At the MS0 level, Cl substituting for Te in Rb5NaO2Te (space group P4/mmm) (1 in 4) (remark: doubtful: the moment doesn't fit the electron count, so bands are partly filled on this k-mesh) shows a total spin moment per cell of 0.750 Bohr magnetons and a largest on-site spin moment of 0.010 Bohr magnetons.